Calculated properties

triclinic Cu8Ti15SiO40 (space group P1)
functional: r²SCAN
magnetic moment: 0.00 μB/atom

monoclinic Y5GeTe5 (space group C2/m)
functional: r2SCAN+rVV10
volume: 30.8 Å³/atom

(101)-oriented monoclinic K2Y4Cu4Se9 surface (space group C2/m)
functional: r²SCAN
surface energy: 0.49 J/m2

Cs2Ga2Sb2O7 (space group P-3m1), start: HSE06
functional: G0W0@HSE06
least direct gap by G0W0 from HSE06: 6.24 eV
excess of the least direct gap over the band gap by G0W0 from HSE06: 0.08 eV

MnAl2Si (space group P42nm), (001) surface, no spin
functional: r²SCAN
remark: may be polar
surface energy: 1.80 J/m2

tetragonal Sr2PtTiO6 (space group I4/m), Cu at an interstitial site
functional: the study of a defect (r2SCAN, against HSE06's band edges)
defect's formation energy in mid-gap, under the growth that favours it: 4.14 eV
interstitial's formation energy in mid-gap, from its element: 3.05 eV

Be2Si2AsP3 (space group C2)
functional: r²SCAN
density: 2.92 g/cm³
energy above competing phases: 4 meV/atom
cohesive energy: 4.15 eV/atom

monoclinic PrVO3 (space group P21/c)
functional: r2SCAN+U
formation energy: -3.19 eV/atom

Er2Sn2O7 (space group Fd-3m), (110) surface
functional: band alignment in G0W0 (on r2SCAN's bands)
remark: a learned potential puts a cut that couldn't be used 0.46 J/m² lower; 4f levels left out
ionisation energy by G0W0: 7.33 eV
electron affinity by G0W0: 2.15 eV
margin for making hydrogen at pH 7 by G0W0: 1.87 eV
margin for making oxygen at pH 7 by G0W0: 2.08 eV
limiting margin for splitting neutral water by G0W0 at the most stable face: 1.87 eV

Pt3BiSbSe2 (space group C2/m)
functional: r²SCAN
magnetic moment: 0.00 μB/atom

monoclinic Sr2V3O9 (space group Cc)
functional: HSE06
calculated band gap: 3.13 eV

PbMgO3 (space group R3c), (10-14) surface
functional: r²SCAN
remark: may be polar
surface energy: 1.41 J/m2

monoclinic K2Hg2NiBr8 (space group C2/m)
functional: r2SCAN+rVV10
bulk modulus: 18 GPa

orthorhombic SrZr3O (space group Cmcm)
functional: r²SCAN
bulk modulus: 62 GPa

orthorhombic NaHgPO4 (space group Cmcm)
functional: r²SCAN
elongation of the equilibrium shape: 1.34
flatness of the equilibrium shape: 1.31
share of the equilibrium shape on its main form of face: 33 %
mean surface energy of the equilibrium shape: 0.49 J/m²
formation energy of a 5 nm particle: -1.842 eV per atom
sphericity of the equilibrium shape: 0.891

Co4Rh (space group I4/m)
functional: r²SCAN
bulk modulus: 213 GPa

hexagonal YMn6Sn6 (Y166) (space group P6/mmm)
functional: r²SCAN
resistivity times mean free path: 18.0 10⁻¹⁶ Ω m²
resistivity times mean free path, along the best axis: 15.5 10⁻¹⁶ Ω m²
resistivity times mean free path, along the worst axis: 26.6 10⁻¹⁶ Ω m²
spin polarisation of the current, negative for the minority spin: 43 %

orthorhombic Y4AgSe3 (space group Cmmm)
functional: r²SCAN
volume: 24.6 Å³/atom

monoclinic Cd15TcO8Te8 (space group C2)
functional: r²SCAN
density: 6.50 g/cm³
energy above competing phases: 195 meV/atom
cohesive energy: 2.69 eV/atom
states at Fermi level: 0.08 per eV per atom

(10-12)-oriented hexagonal LiSnN surface (space group P63mc)
functional: r2SCAN+rVV10
remark: may be polar
surface energy: 0.79 J/m2

hexagonal CaNiO3 (space group P63/mmc)
functional: r2SCAN+U
formation energy: -1.77 eV/atom

tetragonal Ca2Sb (space group I4/mmm)
functional: r2SCAN+rVV10
magnetic moment: 0.00 μB/atom

tetragonal Hg4BeSe5 (space group I-4), Al at an interstitial site
functional: r2SCAN+rVV10
change of the cell's net moment with one Al atom added: 0.00 μB

tetragonal InAlP2 (space group P-4m2), face: (1 1 2)
functional: a search for surface states (r2SCAN)
calculated part of the gap that surface states fill: 0.35 eV
calculated reach of filled surface states into the gap: 0.00 eV
calculated reach of empty surface states into the gap: 0.35 eV

cubic MoSi (space group P213)
functional: HSE06
calculated band gap: 0.00 eV

(201)-oriented tetragonal Hf3P surface (space group P42/n)
functional: r²SCAN
surface energy: 2.12 J/m2

rhombohedral RbSmSe2 (space group R-3m)
functional: r2SCAN+rVV10
bulk modulus: 40 GPa

Rb16Hg7TiF32 (space group P4/mmm), (210) surface
functional: r²SCAN
remark: perhaps lowered by a distortion
surface energy: 0.21 J/m2

(110)-oriented cubic Pd7Ge surface (space group Fm-3m)
functional: RPBE
surface energy: 1.18 J/m2

Dy2Rh6B (space group Fm-3m), (331) surface
functional: r²SCAN
work function: 3.98 eV

orthorhombic Ga2GeO5 (space group Pnma)
functional: r²SCAN
volume: 11.9 Å³/atom

monoclinic Ag2TiSe3 (space group C2/m)
functional: r²SCAN
electronic permittivity by r2SCAN: 13.42